DFT results

Sc₂Fe₃Ir in No. 194, double counting: fixed, bands: r2scan, kelvin: 600
functional: r²SCAN+DMFT at 600 K with a fixed double counting
proportion of states on the magnetic ions at the poorer edge of the DMFT band gap, defined as 0 if the gap is absent or set by a broad band: 0.00 %

Ag2HgSiSeS3 in P1, no spin
functional: r²SCAN
crystal density: 5.58 g/cm3
atomisation energy per atom: 3.18 eV atom⁻¹